Simulation summary

We ran B3LYP-D4/C-PCM with no outer waters on the dication [In(C2H4N4)(OH)(H2O)4]²⁺ in water (octahedral, singlet, ligand bound by 1 ring N, protonated at ring N; ligand, in any protonation state: 3-amino-1,2,4-triazole) and found that its O–H bond length of the H with the most positive partial charge is 0.973 angstrom, its ZPVE is 494.6 kJ mol⁻¹ and its coordination number of In is 6.

When gaseous VCl3(SMe) (name: trichloro(methanethiolato)vanadium) is calculated with binary-encounter-Bethe (BEB) theory on Hartree-Fock orbitals with an ωB97M-V threshold (remark: not checked against measurements; Hartree-Fock's electronic state may differ from DFT's), the Maxwellian electron-impact ionization rate coefficient at Te = 2 eV is 3.7e-16 m³/s, the Maxwellian electron-impact ionization rate coefficient at Te = 3 eV is 3.2e-15 m³/s, the Maxwellian electron-impact ionization rate coefficient at Te = 5 eV is 2.3e-14 m³/s and the Maxwellian electron-impact ionization rate coefficient at Te = 10 eV is 1.2e-13 m³/s.

We ran r²SCAN on r²SCAN+rVV10 geometries on the reaction B-N + H2 → B-H + H-N of one molecule with one B-N bond in amorphous SiBCN with 8% H (modelled as Si28B24N54C8H10) (at one 1.44 Å bond picked for a low product, with the attacked B bonded to 2 N and 1 C, and the leaving N to 1 H and 2 B at angles of 104° and 114° to the bond) (remark: the same calculation in r2SCAN+rVV10 missed its lab check on reaction energies; the glass is a bond-switching model; this glass's gap and easiest reactions may be those of defects) and found that its energy of the product minus that of the free molecule plus the empty glass is -1.45 eV.

We ran r²SCAN+rVV10 on the nonpolar orthorhombic Pbcn polymorph of Hf0.5Zr0.5O2 (on a (001) polar-phase template at -2% epitaxial strain, in its own energetically favored orientation, one Hf16Zr16O64 quasirandom configuration) and found that its effective coordination number around Hf is 5.8, its average bond length of Hf is 2.076 angstrom, its effective coordination number around Zr is 5.8, its average bond length of Zr is 2.089 angstrom, its effective coordination number around O is 2.9 and its average bond length of O is 2.082 angstrom.

When bcc Mo Σ5 (210)[001] symmetrical tilt grain boundary with Sn impurity (0.89 nm² per solute atom) is calculated with RPBE (remark: the same calculation in r2SCAN missed its lab check), the E_seg at the most favorable segregation site, relative to a substitutional site in bulk Mo (negative if bound) is -0.88 eV.

When a near-interface O dangling bond bonded to two Hf for a-HfO2 on 1L-WSe2 (1.1 angstroms inside the HfO2 (amorphous) from interface 1) is calculated with HISS (remark: one site in one model; shallow levels aren't counted; a metastable neutral radical may be missing), the energetically favored charge state across the whole bandgap of monolayer (ML) WSe2 is -1 e.

We ran transition-state theory on r²SCAN+rVV10 on the reaction [C2H3O2]* + HfCl4 → Cl* + [C2H3O2]HfCl3* at a full inhibitor layer of acetic acid (bound by AcOH → C2H3O2* + ½ H2; 7.4 per nm²), less one molecule per cell, on clean W(110) (surface cell area 1.48 nm², p = 10 Pa) (remark: not checked against measurements; the product can fall back, so it assumes a further step that takes 1 s; with estimated vibrations) and found that its log10(r_net / s⁻¹) per site at 150 °C, competing reactions neglected is -19.0, its log10(r_net / s⁻¹) per site at 250 °C, competing reactions neglected is -18.1 and its log10(r_net / s⁻¹) per site at 350 °C, competing reactions neglected is -17.4.

When Y_Si in elemental silicon (in the q = -1 charge state) is calculated with r2SCAN meta-GGA (remark: such values missed their lab check; one k-point can split like atoms by about 0.3 eV; the frozen core may make Si's shifts 10 to 20% too large), the silicon 2p initial-state chemical shift in binding energy, referenced to the perfect lattice and averaged over the 3 atoms in the higher-valued of 2 distinct sets lying 3.9 Å from the centre of the defect is -0.09 eV, the initial-state Si 2p BE shift vs. pristine bulk (one atom at 4.5 Å from the defect center, lower-valued of 2 distinct environments there) is -0.30 eV, the silicon 2p initial-state chemical shift in binding energy, referenced to the perfect lattice and averaged over the 3 atoms in the higher-valued of 2 distinct sets lying 4.5 Å from the centre of the defect is -0.15 eV and the initial-state Si 2p BE shift vs. the perfect crystal (avg. of 3 atoms, 6.0 Å from defect center) is -0.32 eV.